Simulation summary

At the r2SCAN+rVV10 level, TaTe4 (P4/mcc) shows a shear modulus of 24.5 GPa, a Young's modulus of elasticity of 61.6 GPa, a Poisson's ratio ν of 0.26, a D$_{calc}$ of 7.80 g/cm³, a bulk modulus of 42.6 GPa and an elastic anisotropy (universal index) of 1.1. According to DFT (r2SCAN), YAuAl (P$\bar{6}$m2, hexagonal) has a free-carrier plasma energy without interband screening of 3.87 eV, a lowest bare plasma energy over all polarisations of 3.68 eV, a lowest plasmon energy of 12.72 eV, a localized surface plasmon resonance quality factor −ε$_{1}$/ε$_{2}$ at 633 nm of 0.21, a solar absorptance at zero transmittance of 44 % and a daylight transmittance of a 10 nm film of 36 %. At the DFT (r2SCAN) level, calcium silicon nitride (CaSiN$_{2}$) (Pna2$_{1}$, orthorhombic) shows a formation energy relative to the convex hull of 21 meV atom⁻¹, an atomization energy per atom of 5.51 eV per atom and a D$_{calc}$ of 3.22 g/cm³. According to DFT (r2SCAN), VCr$_{3}$As$_{4}$ (P2/m, monoclinic) has a V magnetic moment of -1.90 Bohr magnetons.